Computed values

| crystal | symmetry | case | functional | result |
|---|---|---|---|---|
| PtHgF6 | R-3 | +1.6% uniaxial strain along [0001] | SevenNet-0 (machine-learned potential) | strain energy 0.306 meV atom⁻¹; uniaxial stress (+ tensile, − compressive) 0.423 GPa |
| Sc3Ga2Al2N7 | R3m | - | HSE06 hybrid DFT | calculated minimum direct band gap 2.478 eV; direction-averaged hole mass m_h (harmonic mean) 0.602 m_e |
| GaSe2 | P1 | +0.8% uniaxial strain along [100] | M08-HX | calculated minimum direct band gap 4.075 eV |
| ReNi5Al | P4/mmm | - | r2SCAN meta-GGA | formation enthalpy 0.03 eV per atom |
| NbRuFeIn | F-43m | - | r2SCAN meta-GGA | ν (Hill average) 0.287; polycrystalline longitudinal sound velocity 6.002 km s⁻¹; polycrystalline transverse sound velocity 3.283 km s⁻¹; Θ_D (elastic) 440.7 K |
| Hf2SnS2Se4 | P3m1 | at 3 GPa | rev-vdW-DF2 | V/N 22.6 A^3/atom |
| CaNiBr6 | R-3 | - | PBEsol+U | elastic constant C33 61.25 GPa; elastic constant C44 13.52 GPa; ν (Hill average) 0.372; polycrystalline longitudinal sound velocity 3.434 km s⁻¹; polycrystalline transverse sound velocity 1.550 km s⁻¹; Θ_D (elastic) 176.7 K |
| BaSn2O3 | C2/c | - | DFT (PBEsol) | V/N 20.3 A^3/atom |